Simulation summary

1. BiZn2ScO6 (R3): HSE06 theoretical E_gap 2.9 eV